Simulation summary

Compound & Method & Remark & Result \\
\hline
gas-phase reaction PEt3 → PHEt2 + C2H4 & r2SCAN-D4//PBE0-D3(BJ) & not checked against measurements & ΔH_298K for the reaction 119.7 kJ/mol \\
gas-phase reaction of AlCl3 with HN(CH3)2 to form Al(N(CH3)2)Cl2 by proton transfer and HCl elimination & PW6B95-D3(BJ)//ωB97X-D3(BJ) & - & 298 K reaction enthalpy 51.6 kJ/mol \\
the gas-phase reaction Al(OtBu)3 + H2S → Al(OtBu)2(SH) + tBuOH & ωB97M(2)//PBE0-D3(BJ) & not checked against measurements & ΔH_298K for the reaction 28.2 kJ/mol \\
the gas-phase reaction InH2Br → InH + HBr & ωB97M(2)//PBE0-D3(BJ) & not checked against measurements & ΔH_298K for the reaction 144.6 kJ/mol \\
the gas-phase abstraction SiBr4 + SiCl3 → SiBr3 + SiBrCl3 & r2SCAN-D4//ωB97X-D3(BJ) & - & 298 K reaction enthalpy -15.9 kJ/mol \\
gas-phase reaction TiCp2Me2 + NH3 → TiCpMe2(NH2) + CpH & CCSD(T)//PBE0-D3(BJ) & not checked against measurements & ΔH_298K for the reaction 79.8 kJ/mol \\
gas-phase reaction Al(CH3CH(CH3)O)(C2H5)2 → AlH(CH3CH(CH3)O)(C2H5) + C2H4 & r2SCAN+rVV10//PBE0-D3(BJ) & the same calculation in ωB97M-V missed its lab check & ΔH_298K of reaction 128.2 kJ/mol \\
gas-phase reaction of NbF$_5$ with Al(N(CH$_3$)$_2$)3 giving Nb(N(CH$_3$)$_2$)F$_4$ and Al(N(CH$_3$)$_2$)2F by ligand exchange & PBE0-D3(BJ)//ωB97X-D3(BJ) & not checked against measurements & 298 K reaction enthalpy -63.0 kJ/mol \\